First-principles data

DD-RSH-CAM gives the neutral point defect Vac_As (site 3 of 3) in ordered Ga0.2Al0.8P0.4As0.6 [R3m] (70-atom cell) (remark: doubtful) a net μ_spin per cell of 1 μ_B. r²SCAN gives a (100) slab of Ga3CuEu [I4mm] (4.2 Å film) (remark: not the ground state; doubtful) a DOS within ~0.2 eV of E_F of 0.952 states/eV per atom. PET-MAD-S 1.6 (machine-learned potential) predicts that Cs5F4Cl [C2/m] (remark: without LO-TO splitting) has a highest phonon wavenumber at q = 0 (without LO–TO splitting) of 204 cm⁻¹. rev-vdW-DF2 gives ScSbS3 [P2_1/m] a directional harmonic mean hole mass ⟨1/m_h*⟩⁻¹ of 0.573 m₀.